NH* → H* + N* on Al-terminated Al3Ti(110) by harmonic transition-state theory on r²SCAN+rVV10//rev-vdW-DF2 (remark: the same calculation in rev-vdW-DF2 missed its lab check on barriers) -> log10 kf(200 °C) in s⁻¹ -0.3, log10 kf(300 °C) in s⁻¹ 2.1, log10 kf(400 °C) in s⁻¹ 3.8, log10 of the reverse rate constant in s⁻¹ at 300 °C, per site at unit coverages 5.6
AlN(10-10), with one NH2 on each top Al and one H on each top N, band of the umbrella of CH3 bonded to N (3 modes per cell) at the reacting site after the step N-H* + Hf(NEtMe)4 → N-Hf(NEtMe)3* + HNEtMe, 0.9 nm² cell by DFT (PBEsol) (remark: not checked against measurements; the product may have lower forms) -> surface-normal component of the infrared intensity per cell 0.6 km/mol